DFT results

Formula  Space group  Case  Theory  Result
Hf$_3$V$_4$N$_7$  #12  fixed Hf$_3$Nb$_4$N$_7$ cell  MACE-MPA-0 (machine-learned potential)  G$_H$ 61.65 GPa; VRH-averaged elastic modulus E 160.8 GPa; ν$_H$ 0.304; polycrystalline longitudinal elastic wave velocity v$_l$ 5.020 km/s; transverse sound velocity v$_t$ of the polycrystalline aggregate 2.663 km/s; elastic Debye temperature θ$_D$ 393.4 K
HfNb$_3$C$_2$P$_2$  #156  -  MACE-MPA-0 (machine-learned potential)  G$_H$ 122.1 GPa; VRH-averaged elastic modulus E 309.9 GPa; second-order elastic constant C$_{11}$ 353.6 GPa; second-order elastic constant C$_{12}$ 128.4 GPa; second-order elastic constant C$_{13}$ 170.9 GPa; second-order elastic constant C$_{33}$ 374.6 GPa